First-principles data

[DD-PBE0 on HSE06 geometries] hexagonal La2O3 [P-3m1], N on O's site next to a vacancy of O, charge 0, spin 1/2, on the O site with 6 La at a mean 2.73 Å and the O site with 4 La at a mean 2.39 Å, about Cs symmetry, nucleus: La with 6 O at 2.30 to 2.74 Å, 5.66 Å from the atom with the most spin (remark: the isotropic part lacks core polarization): ¹³⁹La Fermi contact hyperfine coupling = 106 MHz, ¹³⁹La dipolar hyperfine term A_dip (A∥ = A_iso + 2A_dip) = 18.8 MHz